{"formula": "24R-silicon carbide", "xc": "vdW-DF-C09", "formation energy [eV per atom]": -0.26, "measured": "SiC (cubic, beta, F-43m): formation enthalpy -65.3 kJ/mol, or -0.338 eV/atom (298.15 K)"}
{"formula": "La2Fe3C6", "sg": "Cmmm", "xc": "DFT-PBE", "formation energy [eV per atom]": 0.19}
{"formula": "SrPbAsI", "sg": "Pmm2", "xc": "PBE+D3(BJ)", "formation energy [eV per atom]": -0.70}
{"formula": "tin monoxide", "sg": "Cmc21", "xc": "r2SCAN+rVV10", "remark": "doubtful: it includes the strain energy of another functional's geometry", "formation energy [eV per atom]": -1.33, "measured": "SnO (tetragonal, P4/nmm): formation enthalpy -286 kJ/mol"}
{"formula": "Cs2RbF3", "sg": "I4/mmm", "xc": "DFT-PBEsol", "formation energy [eV per atom]": -2.86}
{"formula": "CoNiAl4", "sg": "P4/nmm", "xc": "WC", "remark": "doubtful: it includes the strain energy of another functional's geometry", "formation energy [eV per atom]": -0.38}
{"formula": "wurtzite zinc sulfide", "xc": "TPSS", "formation energy [eV per atom]": -0.77, "measured": "ZnS (phase not stated): formation enthalpy -205.98 kJ/mol (298.15 K)"}
{"formula": "Mg4As2Se", "sg": "P-6m2", "xc": "rVV10", "remark": "doubtful: it includes the strain energy of another functional's geometry", "formation energy [eV per atom]": -0.62}
{"formula": "Sn2HgSeTe2", "sg": "P-3m1", "xc": "PET-OMAD-S (machine-learned potential)", "formation energy [eV per atom]": -0.27}
{"formula": "Ba2InTaO6", "sg": "P4/mmm", "xc": "DFT-PBE", "remark": "doubtful: it includes the strain energy of another functional's geometry", "formation energy [eV per atom]": -2.78}
{"formula": "MgAg6Cl8", "sg": "Fm-3m", "xc": "PET-OMAD-S (machine-learned potential)", "formation energy [eV per atom]": -0.72}
{"formula": "MgCdTe2", "sg": "I-42d", "xc": "PET-OMAD-S (machine-learned potential)", "formation energy [eV per atom]": -0.60}
{"formula": "GaAlNP", "sg": "Pmm2", "xc": "TPSS", "remark": "doubtful: it includes the strain energy of another functional's geometry", "formation energy [eV per atom]": -0.51}
{"formula": "ordered Ga0.75Al0.25P0.5As0.5", "sg": "P-4m2", "xc": "DFT-PBEsol", "formation energy [eV per atom]": -0.39}
{"formula": "TaReS2Te2", "sg": "P-6m2", "xc": "DFT-PBEsol", "remark": "doubtful: it includes the strain energy of another functional's geometry", "formation energy [eV per atom]": -0.50}
{"formula": "Au4TiS4", "sg": "I-42m", "xc": "DFT-PBEsol", "formation energy [eV per atom]": -0.22}
{"formula": "SrAl2TiO6", "sg": "I-42m", "xc": "DFT-r2SCAN", "formation energy [eV per atom]": -3.08}
{"formula": "stishovite (silica)", "xc": "DFT (LDA)", "formation energy [eV per atom]": -3.16, "measured": "formation enthalpy -874.4 kJ/mol, or -3.0207 eV/atom (stishovite, 298 K)"}
{"formula": "Mo6PtAl", "sg": "Pm-3", "xc": "DFT-PBE", "remark": "doubtful: it includes the strain energy of another functional's geometry", "formation energy [eV per atom]": -0.16}
{"formula": "MAX-phase Ti2GaC", "xc": "DFT-PBE", "formation energy [eV per atom]": -0.80}
{"formula": "NaLi2F3", "sg": "P21/m", "xc": "SevenNet-l3i5 (machine-learned potential)", "formation energy [eV per atom]": -2.87}
{"formula": "ordered WHfSe0.5Te3.5", "sg": "P3m1", "xc": "MACE-MPA-0 (machine-learned potential)", "remark": "doubtful: it includes the strain energy of another functional's geometry", "formation energy [eV per atom]": -0.41}
{"formula": "VNO5", "sg": "P4/n", "xc": "PBE+U", "formation energy [eV per atom]": -1.13}
{"formula": "Ta3W2Pt5", "sg": "P4/mmm", "xc": "WC", "formation energy [eV per atom]": -0.46}
{"formula": "FePt2Cu", "sg": "P4/mmm", "xc": "DFT-PBEsol", "remark": "not the ground state", "formation energy [eV per atom]": -0.15}
{"formula": "YGaN2", "sg": "R-3m", "xc": "PET-MAD-S 1.6 (machine-learned potential)", "formation energy [eV per atom]": -1.01}
{"formula": "GeSiO4", "sg": "P-421m", "xc": "SevenNet-0 (machine-learned potential)", "formation energy [eV per atom]": -2.13}
{"formula": "Sr3CaNb2O9", "sg": "P-3m1", "xc": "DFT-PBE", "formation energy [eV per atom]": -2.91}
{"formula": "Mn4FeC2", "sg": "P1", "xc": "DFT-PBE", "formation energy [eV per atom]": -0.03}
{"formula": "SnPbGe2", "sg": "R3m", "xc": "DFT-PBE", "formation energy [eV per atom]": 0.15}
{"formula": "GaAlNSb", "sg": "P3m1", "xc": "DFT-PBE", "formation energy [eV per atom]": -0.06}
{"formula": "NdGa3", "sg": "Pm-3m", "xc": "PET-OMat-S (machine-learned potential)", "formation energy [eV per atom]": -0.50}